DFT results

Nd-doped tetragonal (P42/nmc) ZrO2 with Nd on 6.25% of cation sites and compensating vacancies on 1.56% of O sites, on a (001) polar-phase template at +2% epitaxial strain, in its own energetically favored orientation, one Zr30Nd2O63 quasirandom configuration | HSE06 on r2SCAN+rVV10 geometries (remark: the same calculation in r2SCAN+rVV10 missed its lab check; the tetragonal cell is distorted, and is tetragonal only on average) | energy relative to the polar Pca21 film -8.1 meV per formula unit
Y-doped tetragonal (P42/nmc) Hf0.5Zr0.5O2 with Y on 12.5% of cation sites and compensating vacancies on 3.12% of O sites, on a (001) polar-phase template at -2% epitaxial strain, in its own energetically favored orientation, one Hf14Zr14Y4O62 quasirandom configuration | HSE06 on r2SCAN+rVV10 geometries (remark: the same calculation in r2SCAN+rVV10 missed its lab check) | energy relative to the polar Pca21 film -23.7 meV per formula unit